Simulation summary

* rhombohedral Sn₂HfSiO₆ [No. 146], sheet, 2L: DFT (LDA) theoretical band gap 2.39 eV
* tetragonal Mg₂ScZn [No. 99], (110) surface, 13.3 Å thick layer: HSEsol theoretical band gap 0.00 eV
* AcGaF6 [R-3m], (11-20) surface, 10.7 Å film: DFT-PBEsol theoretical band gap 6.02 eV
* beta-strontium cyanamide: DFT (LDA) theoretical band gap 2.86 eV
* VSn2O6 [C2/m]: evGW0@r2SCAN theoretical band gap 2.28 eV
* hexagonal YAuSi [No. 187], (11-20) surface, 10.7 Å thick layer: DFT-HSE06 theoretical band gap 0.00 eV
* orthorhombic Sr₂MgBiP [No. 36]: DFT-PBEsol theoretical band gap 0.46 eV
* Sc3Pd2In3 [P-62m], (10-10) surface, 12.8 Å film: HISS theoretical band gap 0.00 eV
* orthorhombic Fr₂Ni₃S₄ [No. 69], (110) surface, 7.6 Å thick layer: DFT-HSE06 theoretical band gap 0.43 eV
* V3W3N4 [P4mm], (110) surface, 6.1 Å film: DFT-HSE06 theoretical band gap 0.00 eV
* tetragonal silver cadmium iodide [No. 121], (101) surface, 17.0 Å thick layer: DFT-r2SCAN theoretical band gap 2.53 eV
* tetragonal Y₄ScAs₅ [No. 87]: DFT-HSE06 theoretical band gap 0.00 eV